DFT results

r2SCAN gives the (001) surface of Mg2WMoN4 in Pbcm a surface energy γ of 2.69 J/m^2.